First-principles data

compound & symmetry & system & functional & remark & highest optical phonon frequency at Γ [cm⁻¹] & experiment \\
\hline
SrMgZn2Ge2 & P-3m1 & -2.4% biaxial strain in the (0001) plane, other dimensions held & GGA-PBEsol & without LO-TO splitting & 249 & - \\
L12 MnNi3 & Pm-3m & +1.6% biaxial strain in the (001) plane & MACE-MPA-0 (machine-learned potential) & without LO-TO splitting & 262 & - \\
Pt3CuAl2 & No. 156 & +2.4% equibiaxial strain in (0001) & r2SCAN meta-GGA & without LO-TO splitting & 399 & - \\
GaAl2N2As & No. 8 & - & PET-MAD-S 1.6 (machine-learned potential) & without LO-TO splitting & 670 & - \\
HfTiO4 & No. 13 & - & r2SCAN meta-GGA & without LO-TO splitting & 826 & - \\
MnRe3Ga4Si4 & No. 107 & +3% [110] uniaxial strain & PET-MAD-S 1.6 (machine-learned potential) & without LO-TO splitting & 428 & - \\
VNi2Ga & Fm-3m & - & HSE06 hybrid DFT & without LO-TO splitting & 234 & - \\
Na2LiRhH6 & No. 164 & +1.6% equibiaxial strain in (0001) & r2SCAN meta-GGA & without LO-TO splitting & 1913 & - \\
beta-GaS & P63/mmc & - & PET-MAD-S 1.6+D3(BJ) (machine-learned potential) & without LO-TO splitting & 365 & highest zone-centre phonon = 357.6 cm⁻¹ (β, 298 K, A1g mode, Raman) \\
MnGe4SSe4 & No. 160 & - & PET-OMat-S (machine-learned potential) & not the ground state; without LO-TO splitting & 227 & - \\
Ca2SeTe & No. 187 & - & PET-OMAD-S (machine-learned potential) & without LO-TO splitting & 224 & - \\
K2Na2MgZn3P4 & No. 42 & - & GGA-PBEsol & without LO-TO splitting & 338 & - \\